First-principles data

Crystal, Space group, Case, Functional, Result
rhombohedral PbCd4Te5 (lead cadmium telluride), "R3m, #160", -, HSE06, calculated E_g^dir 1.633 eV
InB2N3, P63/m, -, HSE06, electron effective mass 0.31 m0
InGa6As5Sb2, Imm2, -, PET-MAD-S 1.6 (machine-learned potential), elastic Debye temperature θ_D 283.6 K
rhombohedral C3H12AlN, "R3m, #160", -, r2SCAN+D3(BJ), volume per atom 9.2 Å³/atom
triclinic K2H4CoTe2O10, "P-1, #2", -, r2SCAN, total magnetic moment per atom 0.05 Bohr magnetons per atom
PuOs2, P63/mmc, +0.75% shear strain between [1-100] and [11-20], PBEsol, total magnetic moment per atom 1.47 Bohr magnetons per atom
rhombohedral Li3MoO3Br3, "R3, #146", -, HSE06+BSE, exciton binding energy (lowest direct state) 0.962 eV; energy of the lowest optically active exciton 2.283 eV
tetragonal ordered Mg0.25Cd0.25Zn0.5Te, "I-4m2, #119", -, TPSS, density of states within about 0.2 eV of the Fermi energy 0.446 states/eV per atom
RhNiAl, P3m1, -, LDA, volume per atom 12.6 Å³/atom
monoclinic Ni-Ag-Pd-Sn compound Ni4AgPdSn8, "C2/m, #12", -, r2SCAN, smallest first-neighbour distance of silver 2.633 Å; maximum distance from Ag to its first-shell neighbors 2.886 Å
monoclinic ordered CuCNSe0.5S0.5, "Pm, #6", -, PET-MAD-S 1.6 (machine-learned potential), Voigt–Reuss–Hill shear modulus 16.01 GPa; Young's modulus (Voigt–Reuss–Hill average) 43.34 GPa; Poisson's ratio (Voigt–Reuss–Hill average) 0.353; longitudinal sound velocity v_l (polycrystalline) 4.604 km/s; polycrystalline shear wave velocity 2.194 km/s; elastic Debye temperature θ_D 279.8 K
tetragonal CuBiSb (copper bismuth antimonide), "I4mm, #107", -, r2SCAN+D3(BJ), volume per atom 23.5 Å³/atom